compound; symmetry; functional; E_form [eV/atom]; experimental value
AcCuNb2O7; Amm2, No. 38; r2SCAN; -2.78; -
YIrSbO; P4/nmm; r2SCAN; -1.83; -
Cs2ReOF4; P4/mmm, No. 123; PBE; -2.31; -
Ti3Te; I-4; r2SCAN; -0.42; -
potassium hexafluorobromate (KBrF6); R-3, No. 148; PBE0; -1.42; -
HoHfTa3C5; R3m, No. 160; PBE; -0.66; -
Sr2MoO4; I4/mmm; r²SCAN+U; -2.77; -
NdPbSb3; C2/m; r²SCAN+rVV10; -0.56; -
MnTh2S5; C2/c, No. 15; r²SCAN+rVV10; -2.02; -
FeWO4; P2/c; PBE; -1.73; formation enthalpy = -1190 kJ/mol (298 K)
Mn3ZnN; Pm-3m, No. 221; PBE; -0.21; -
LiBaSrPt3; R3m, No. 160; rev-vdW-DF2; -0.76; -
K2BeSnTe4; I-42m, No. 121; r2SCAN; -0.72; -
LuCoC2; Amm2, No. 38; PBE; -0.33; -
HoVRu5Ge2; P4/mmm, No. 123; PBE; -0.33; -
HgRe2O8; P-3, No. 147; r²SCAN+rVV10; -1.46; -
Cs3Cu2O5; C2/m, No. 12; r2SCAN; -1.07; -
EuMg(CO3)2; R-3c, No. 167; r2SCAN; -2.29; -
Eu2Rh11H6; P4/mmm, No. 123; r2SCAN; -0.21; -
Lu2WO6; Fddd, No. 70; r2SCAN; -3.19; -
CsCu5Se3; Pmma; HSE06; -0.50; -
EuZnSiS4; Ama2, No. 40; PBE; -1.15; -
Ga3AsTe3; Cm; r²SCAN+rVV10; -0.38; -
lithium hexafluoroferrate(III) (Li3FeF6); C2, No. 5; r²SCAN+U; -2.96; -